{"formula": "Zn2SiO4", "sg": "I-42d", "case": "+0.75% biaxial strain in the (001) plane", "xc": "DFT-r2SCAN", "average electron effective mass [mₑ]": 0.35}
{"formula": "HfZrI4Cl4", "sg": "P2", "xc": "PBE+D3(BJ)", "remark": "doubtful", "average electron effective mass [mₑ]": 2.48}